DFT results

Si2 Ta1 in P3212, trigonal, Li_Si defect, on 1 of 18 sublattice sites / HSE06 / electronic density of states near the Fermi level (within about 0.4 eV) 0.218 states/eV per atom
Ba1 Ir4 La8(110) in C2/m, monoclinic, 12.3 Å thick / N12 / electronic density of states near the Fermi level (within about 0.2 eV) 0.936 states/eV per atom
Sc4 Se3 Si1(100) in I4/mmm, tetragonal, 13.5 Å thick / r2SCAN / surface energy γ 0.64 J/m^2
MnCoGe in Pnma, (001) surface, 14.0 Å film / r2SCAN / vacuum work function 4.51 eV
Br1 Nd1 O1(100) in P4/nmm, tetragonal, 4.0 Å thick / PBEsol / mean NN distance 2.511 Å / slab thickness d between the centres of the outermost atoms 3.056 Å / closest atom–atom distance 2.231 Å
Al4 Fe5 Si1 in P4/mmm, tetragonal / PBEsol (remark: doubtful; without LO-TO splitting) / highest-frequency Γ mode without LO–TO splitting 373 cm-1
Ba1 O6 Ru1 Sb2 Sr2 in P3m1, trigonal / BLYP (remark: doubtful: it includes the strain energy of another functional's geometry) / enthalpy of formation -1.71 eV/atom
Mg3PtAl3Ge2 in P-62m / HSE06 / electronic density of states near the Fermi level (within about 0.2 eV) 0.180 states/eV per atom
Al6 Co1 Si2 in P31m, trigonal, Ni_Si defect, on 1 of 12 sublattice sites / BLYP (remark: doubtful: it includes the strain energy of another functional's geometry) / substitutional energy -1.73 eV
Sc7Co2Se2 in Imm2, (010) surface, 20.7 Å film / optPBE-vdW (remark: doubtful: it includes the strain energy of another functional's geometry) / surface energy γ 1.83 J/m^2
Fe2 Ti1 Zn20 in Fd-3m, cubic / HSE06 / enthalpy of formation 0.05 eV/atom
Sc5SnTe5 in C2/m, (100) surface, 12.2 Å film / r2SCAN / vacuum work function 3.89 eV
Ge1 Nb1 Ru1 in P-6m2, hexagonal / MGGAC / theoretical Eg 0.00 eV
Na1 Po1 Se2(101) in I41/amd, tetragonal, 10.7 Å thick / r²SCAN+D3(BJ)+SOC / theoretical Eg 0.00 eV
Hf2NbCN2 in I4mm, (110) surface, 11.2 Å film / PBEsol / vacuum work function 2.89 eV
Al3 B1 Ga1 P5 in Cm, monoclinic / PBEsol / B0 95 GPa
Sb4 Ta5 in I4/m, tetragonal, neutral Ta_Sb defect, 27-site supercell, μ_Sb at the Sb-rich limit / PBEsol / formation energy 2.75 eV
AlN in Fm-3m / PBEsol / directional harmonic mean hole mass ⟨1/mh*⟩⁻¹ 0.572 m0
As1 Ga4 Sb3 in P-4m2, tetragonal, neutral V_As defect, 32-atom supercell, referenced to the pure elements / r2SCAN / formation energy 3.40 eV
Ca5S4Se in C2/m, (010) surface, 4.0 Å film / r2SCAN / valence band maximum below the vacuum level 5.11 eV
La4Sn3 in I-43d, Al substituting for Sn, 1 in 12 / r2SCAN / electronic density of states near the Fermi level (within about 0.4 eV) 0.563 states/eV per atom
Al3 Ta4 in P6/mmm, hexagonal, Hf_Ta defect (8-fold site), on 1 of 16 sublattice sites / PBEsol / substitutional energy -0.07 eV
As6 Ga7 P1 in R3m, rhombohedral, neutral O_i defect, 42-atom supercell / B3LYP / theoretical largest eigenvalue gap in the neighborhood of the Fermi level 1.716 eV / theoretical energy separation between the highest filled and lowest empty states 1.716 eV
Br6 Cs2 Mn1 in Fm-3m, cubic / PBEsol (remark: doubtful) / directional harmonic mean hole mass ⟨1/mh*⟩⁻¹ 1.222 m0